Calculated properties

crystal & space group & system & theory & volume [Å3/atom] \\
\hline
Mn2IrCoGe2 & P-6m2 & biaxial ε_∥ = +1%, (0001) plane & DFT-PBEsol & 13.0 \\